According to RPBE//rev-vdW-DF2, the reaction SiH2Cl* → SiHCl* + H* on W(110) has a reaction barrier measured from the adsorbed reactant of 0.03 eV.
According to r2SCAN+rVV10, BH3/Mo(110), clean surface (coverage 0.89 per nm², intact) (remark: this method missed its lab check; counts from the monomer, though the vapour can be largely dimers) has an adsorption energy, negative when adsorption is favourable of -3.18 eV.
According to HSE06, an O vacancy near the SiO2/4H-SiC(11-20) interface (2.0 Å into the amorphous SiO2 from interface 1, at a site bonded to 2 Si) (remark: one site in one model; this method missed its lab check) has a U_eff (q = +1) of -0.10 eV.
At the optB88-vdW//r2SCAN+rVV10 level, a full inhibitor layer of CF3C2H4SH (bound by CF3C2H4SH + NH2* → C3H4SF3* + NH3) on a-Si3N4 surface bearing 4.3 NH2 groups and 4.3 NH groups per nm² (1.16 nm² cell, 3.4 molecules per nm²) (remark: r2SCAN+rVV10 missed its lab check on layers' densities and losses; one patch of a glass that a learned potential made; the slab has a lower form; this layer may not form) shows a total reaction energy of the layer divided by its number of molecules of -0.40 eV and a reaction energy for re-adsorption of the most weakly bound molecule of -0.30 eV.
According to LC-ωPBE-D3(BJ)/SMD//B3LYP-D4, Si–H bond cleavage in the silicon cluster model SiH(SiH3)2-H by HF2⁻ in aqueous solution (2 further explicit waters, etchant at 1 mol/L, associative path) (remark: this method missed its lab check) has a ΔG‡(25 °C, largest rise from reactants or any earlier minimum) of 82.5 kJ/mol and a log10 of the Eyring rate constant per bond (s⁻¹) at 25 °C and 1 M etchant of -1.7.
At the HSE06 level, O on N's site next to a vacancy of Ga in wurtzite GaN (P63mc) (charge +1, spin 3/2, about Cs symmetry, nucleus: N with 4 Ga at 1.94 to 1.96 Å, 2.98 Å from the atom with the most spin, mean of 2 alike) (remark: a state with opposed spins is lower; the ground state is unsure) shows a smallest-magnitude principal value of the ¹⁴N hyperfine tensor of 0.84 MHz, a ¹⁴N principal hyperfine coupling constant (middle by magnitude) of 0.85 MHz, a largest-magnitude principal value of the ¹⁴N hyperfine tensor of 3.31 MHz and a core spin-polarisation contribution to the ¹⁴N Fermi contact term of -0.78 MHz.
According to r2SCAN-D4/SMD//B3LYP-D4 with no outer waters, the aqueous conversion of [Sn(C3H4N2)(OH)(H2O)]⁺ (distorted trigonal pyramidal, singlet, ligand bound by 1 ring N, protonated at ring N) to [Sn(C3H4N2)(OH)(H2O)2]⁺ (seesaw, singlet, ligand bound by 1 ring N, protonated at ring N) (balanced by liquid water; ligand, in any protonation state: imidazole) (remark: not checked against measurements) has a ΔG° at 25 °C of -0.1 kJ/mol.
According to r2SCAN with half a core hole, an O atom (neighbours Ga at 1.86 Å (which has 5 O), Ga at 1.90 Å (5 O), Ga at 1.92 Å (5 O)) in amorphous Ga2O3 (defect-free, quenched sample 1, 1 eV broadening, energy scale calibrated to ZnO's measured peak) (remark: such values missed their lab check; a learned potential made the glass) has an oxygen K-edge XAS onset (0.25 Mb cross-section threshold) of 532.90 eV, a center of gravity of the O K-edge absorption from 528 to 548 eV of 539.62 eV, an O K-edge NEXAFS peak position (1st of 3) of 535.2 eV, an O K-edge XAS peak position (peak 2 of 3) of 540.4 eV and an O K-edge absorption peak energy (3rd of 3 peaks) of 542.7 eV.
At the HSE06 on r2SCAN geometries level, an O atom (bonded to 4 Zn; 2.92 Å from the defect) at interstitial H (charge -1; as H on metal; nearest metals Zn at 1.7 Å, Zn at 2.0 Å, Zn at 2.2 Å, Zn at 3.0 Å and Ga at 3.2 Å) in amorphous Ga-Zn oxide (Ga:Zn = 1:5) (remark: such values missed their lab check; a learned potential made the glass; usually not the lowest form at this charge) shows a nuclear quadrupole coupling constant C_Q of ¹⁷O of 1.61 MHz.
At the harmonic transition-state theory on RPBE//rev-vdW-DF2 level, the reaction BH3* → BH2* + H* on Ru(10-11) shows a log10 of the forward rate constant in s⁻¹ at 200 °C of 12.2, a log10 of the forward rate constant in s⁻¹ at 300 °C of 12.5, a log10 of the forward rate constant in s⁻¹ at 400 °C of 12.7, a log10 of the reverse rate constant in s⁻¹ at 300 °C, per site at unit coverages of 8.6 and a log10 of the reaction probability per incident gas molecule at 300 °C of 0.0.
According to G₀W₀@r2SCAN + r2SCAN+rVV10 relaxation energies, the Cl_{i} defect in zinc-blende InP (F-43m) (remark: a lower state may be missing; not converged with the cell's size; not checked against measurements) has a transition level (+/-) above Ev of 1.00 eV.
According to LAK on r2SCAN geometries, the metal atom (of those within 4 Å) whose 1s level changes most at interstitial H (charge +1) in amorphous InGaZnO4 cooled from the melt at 270 K/ps (remark: such values missed their lab check, which had only other elements; a learned potential made the glass; some sites include a lasting rearrangement of the glass) has a 8-site mean of the magnitude of C_Q = eQV_zz/h for In-115 where the atom in question is In of 224 MHz, a lowest absolute value of C_Q(¹¹⁵In) across 8 sites occupied by indium of 87 MHz, an upper end of the range of ¹¹⁵In C_Q magnitudes at 8 indium sites of 313 MHz, a 1σ spread in the magnitude of C_Q(¹¹⁵In) across 8 In sites of 80 MHz, a ¹¹⁵In C_Q magnitude (mean of the 3 sites with 5 O neighbors) of 198 MHz and a ¹¹⁵In C_Q magnitude (mean of the 4 sites with 6 O neighbors) of 238 MHz.
According to r2SCAN-D4//ωB97X-D3(BJ), the HfCl3⁺ + OH⁻ channel in the electron-impact ion-pair dissociation of gas-phase HfCl3(OH) (remark: not checked against measurements) has a thermochemical threshold at 0 K of 11.84 eV.
According to HSE06, a Si atom (bonded to 3 O at 1.61 to 1.63 Å and 1 S at 2.12 Å; bonded to the added S; 3.2 Å into the amorphous SiO2 from the interface) at a Si dangling bond (backed by three O) with added SH (charge 0; 3.3 Å into the amorphous SiO2 from the interface) in a stack of SiO2-covered Si(001) (remark: one small model of the interface) has a ground-state Si partial charge from intrinsic atomic orbitals of 1.59 e.
According to r2SCAN+rVV10, Pca2_1 Hf0.5Zr0.5O2:(Gd,Si) with 6.25% Gd and 3.12% Si on the cation sublattice and 1.56% charge-compensating V_O on the O sublattice (stress-free, one quasi-random Zr15Hf14Gd2SiO63 cell, uniform polarization reversal with oxygen crossing the cation planes, through Pbcm) (remark: this method missed its lab check; real films switch at far lower fields) has a homogeneous-switching coercive field from the path's steepest slope, forward of 18.8 MV/cm and a backward intrinsic coercive field (maximum-slope estimate from the switching path) of 23.1 MV/cm.
According to scalar-relativistic PBE0, the Si + Cl system (two neutral atoms in free space) (lowest electronic state found, head-on collision, by centre-of-mass energy) (remark: not checked against measurements) has a distance of closest approach at 1 eV of 1.544 Å, a distance of closest approach at 3 eV of 1.489 Å, a distance of closest approach at 10 eV of 1.363 Å, a distance of closest approach at 30 eV of 1.179 Å, a distance of closest approach at 100 eV of 0.904 Å and a distance of closest approach at 300 eV of 0.636 Å.